Simulation summary

Crystal  Space group  Method  Remark  Result  experiment
ordered Mg₀.₄Zn₀.₆Se₀.₄Te₀.₆  R3m  PET-OMAD-S (machine-learned potential)  -  G_VRH 17.97 GPa; aggregate Young's modulus Y (VRH) 47.76 GPa; elastic tensor component C11 74.24 GPa; elastic tensor component C12 33.95 GPa; elastic tensor component C13 29.76 GPa; elastic tensor component C33 82.24 GPa  -
Ta4Co7Cu  C2/m  EAM (force field)  -  G_VRH 69.56 GPa; aggregate Young's modulus Y (VRH) 185.7 GPa; polycrystalline Poisson's ratio ν (Hill average) 0.335; v_L (polycrystal) 4.692 km s⁻¹; isotropic aggregate V_S 2.339 km s⁻¹; Debye temperature derived from elastic moduli 331.8 K  -
YPdSn  F-43m  MACE-MPA-0 (machine-learned potential)  -  G_VRH 17.98 GPa; aggregate Young's modulus Y (VRH) 49.42 GPa; elastic tensor component C11 102.8 GPa; elastic tensor component C12 47.02 GPa; elastic tensor component C44 13.30 GPa; polycrystalline Poisson's ratio ν (Hill average) 0.374  -
Ag2 Au1 In1  P-6m2  MACE-MPA-0 (machine-learned potential)  -  G_VRH 17.09 GPa; aggregate Young's modulus Y (VRH) 47.56 GPa; elastic tensor component C11 87.75 GPa; elastic tensor component C12 65.82 GPa; elastic tensor component C13 59.75 GPa; elastic tensor component C33 115.8 GPa  -
V  Im-3m  MEAM (force field)  -  G_VRH 52.25 GPa; aggregate Young's modulus Y (VRH) 141.3 GPa; elastic tensor component C11 233.0 GPa; elastic tensor component C12 121.8 GPa; elastic tensor component C44 50.11 GPa  shear modulus = 46.7 GPa (A2), Young's modulus = 131 GPa (bcc, average), C11 = 232.4 GPa (bcc), C12 = 118.7 GPa (bcc, single crystal, 298 K), C44 = 42.5 GPa (single crystal, 293 K, ultrasonic)
Ag8 Al1 Cu7  P3m1  EAM (force field)  -  G_VRH 32.15 GPa; aggregate Young's modulus Y (VRH) 87.93 GPa; elastic tensor component C11 161.0 GPa; elastic tensor component C12 100.7 GPa; elastic tensor component C13 76.88 GPa; elastic tensor component C33 166.0 GPa  -
germanium-I  -  LDA  -  G_VRH 50.03 GPa; aggregate Young's modulus Y (VRH) 121.6 GPa; elastic tensor component C11 120.7 GPa; elastic tensor component C12 46.52 GPa; elastic tensor component C44 61.13 GPa; polycrystalline Poisson's ratio ν (Hill average) 0.215  shear modulus = 54.8 GPa, Young's modulus = 132 GPa, C11 = 128.5 GPa (300 K), C12 = 48.3 GPa (diamond, 300 K), C44 = 67 GPa (single crystal, 293 K, ultrasonic), Poisson's ratio = 0.27 (diamond, 300 K)
VPbO4  Cmmm  PET-OMat-S (machine-learned potential)  not the ground state  G_VRH 72.57 GPa; aggregate Young's modulus Y (VRH) 190.1 GPa; polycrystalline Poisson's ratio ν (Hill average) 0.310; v_L (polycrystal) 6.048 km s⁻¹; isotropic aggregate V_S 3.174 km s⁻¹; Debye temperature derived from elastic moduli 456.9 K  -
defect chalcopyrite ZnGa2Se4  I-4  PBE  -  G_VRH 23.62 GPa; aggregate Young's modulus Y (VRH) 58.39 GPa; elastic tensor component C11 55.54 GPa; elastic tensor component C12 25.10 GPa; elastic tensor component C13 27.76 GPa  -
As1 Ga3 P1 Sb1  Imm2  r2SCAN  doubtful: the result may have an error that comes from the set-up or the analysis  G_VRH 36.85 GPa; aggregate Young's modulus Y (VRH) 93.72 GPa; polycrystalline Poisson's ratio ν (Hill average) 0.272; Vickers hardness (empirical model) 5.564 GPa; v_L (polycrystal) 4.809 km s⁻¹; isotropic aggregate V_S 2.692 km s⁻¹  -
Ge2 O6 S1 Se1  Pm  SevenNet-l3i5 (machine-learned potential)  doubtful: it relaxed to a cell whose proportions differ from the given one's by over 8%  G_VRH 4.16 GPa; aggregate Young's modulus Y (VRH) 10.86 GPa; polycrystalline Poisson's ratio ν (Hill average) 0.305; v_L (polycrystal) 2.233 km s⁻¹; isotropic aggregate V_S 1.182 km s⁻¹; Debye temperature derived from elastic moduli 145.8 K  -
Ir1 Li2 Mo1 O6  R-3  PET-OMat-S (machine-learned potential)  -  G_VRH 90.01 GPa; aggregate Young's modulus Y (VRH) 225.9 GPa; elastic tensor component C11 266.4 GPa; elastic tensor component C12 73.09 GPa; elastic tensor component C13 114.7 GPa; elastic tensor component C33 246.8 GPa  -